gaseous WOCl4(thf), name: tetrachlorooxo(tetrahydrofuran)tungsten | ωB97M-V//ωB97X-D3(BJ) | energy of the relaxed anion relative to the anion at the neutral geometry -0.26 eV
Cl at the Σ3 (111)[1-10] symmetric tilt grain boundary in bcc W, 1.44 solute atoms per nm² | RPBE (remark: the same calculation in r2SCAN missed its lab check) | impurity segregation energy at its preferred segregation site, relative to its preferred site in bulk tungsten (negative if bound) -2.00 eV
a single W adatom on Ru(0001) with Zr in a quarter of its top layer | r2SCAN+rVV10 (remark: this method missed its lab check on metal adatoms; the added element's arrangement is assumed) | adatom adsorption energy E_ads (gas-phase atom as zero, negative if bound) -7.418 eV
reaction SiH(SiH3)2-SiH3 + HF (Si-Si cleavage, aqueous, Si cluster model), extra explicit waters: 6, etchant: 1 M, mechanism: associative, path: alternative to the lowest found | PBE0-D3(BJ)/SMD//B3LYP-D4 (remark: this method missed its lab check) | Gibbs energy of activation at 25 °C taken as the largest increase from the reactants or any preceding minimum 131.5 kJ mol⁻¹
initially bare Si0.5Ge0.5(100), with buckled dimers (p(2×2)), after adsorbing 9.8 O per nm², removal of one surface atom as Si(g), 1.23 nm² cell | HSE06//r2SCAN+rVV10 (remark: not checked against measurements; a rebuilt layer, which a real surface needn't reach; an upper bound; one random arrangement of the alloy) | minimum removal energy over the sites sampled, any ligands coming from the surface 5.40 eV
a-GaZnO (Ga:Zn = 2:1), Zn atom (bonded to 4 O; 3.30 Å from the defect) at an O vacancy holding two H (charge 0; as two H on metals; the missing O was bonded to 2 Ga and 1 Zn; nearest metals Ga at 2.0 Å, Zn at 2.0 Å, Ga at 2.3 Å, Ga at 3.2 Å and Ga at 3.2 Å) | HSE06 on r2SCAN geometries (remark: such values missed their lab check; a learned potential made the glass) | ⁶⁷Zn quadrupolar coupling constant C_Q -21.8 MHz
hexagonal lanthanum oxide (P-3m1, no. 164), complex formed by N incorporated on the O sublattice and Sr incorporated on the La sublattice, charge +3, spin 1/2, on the O site with 4 La at a mean 2.39 Å, about C1 symmetry, nucleus: La with 7 O at 2.34 to 2.78 Å, 3.78 Å from the atom with the most spin, mean of 2 alike | HSE (remark: the isotropic part lacks core polarization) | smallest-magnitude principal value of the HFC tensor A(¹³⁹La) 10.1 MHz | intermediate-magnitude principal value of the ¹³⁹La hyperfine tensor 10.3 MHz | largest-magnitude principal value of the ¹³⁹La hyperfine tensor 18.0 MHz
hydroxylated monoclinic ZrO2(-111) surface (4.5 bridging OH/nm²), Hf atom (in C4H13HfN2O; bonded to 2 N and O, and to 2 O of the surface) of the adsorbed product of the step O-Hf(NMe2)3* + H2O → O-Hf(NMe2)2(OH)* + HNMe2 (earlier: Hf(NMe2)4 binds at O-H and loses NMe2 as HNMe2), surface coverage 0.75 nm⁻² | r2SCAN ΔSCF on r2SCAN+rVV10 geometries (remark: its lab check passed, but had no case like this; its calibration, in a metal, may not carry over; the product may have lower forms; less sure for a transition metal in a compound) | Hf 4f7/2 BE (vs. E_vac of the adsorbate-free surface, one-point calibration to experiment) 20.36 eV